We ran rev-vdW-DF2 on one substitutional Nb at a first-layer N site on TiN(100) (Nb shifts off the site during geometry optimization) and found that its vertical offset of Nb above the highest atoms of the clean substrate is 1.25 Å, its Nb offset from the lattice site is 1.25 Å, its nearest-neighbor Nb–Ti distance is 2.59 Å, its partial charge on Nb from Bader analysis is -0.62 e and its largest shift in a host atom's position is 0.10 Å. We ran rev-vdW-DF2 on Nb in place of one Ni atom 2.0 Å below the ferromagnetic Ni(111) surface and found that its vertical offset of Nb above the highest atoms of the clean substrate is -1.86 Å, its Nb offset from the lattice site is 0.13 Å, its nearest-neighbor Nb–Ni distance is 2.48 Å, its partial charge on Nb from Bader analysis is 1.21 e, its ΔM_slab is -4.9 μ_B and its largest shift in a host atom's position is 0.16 Å.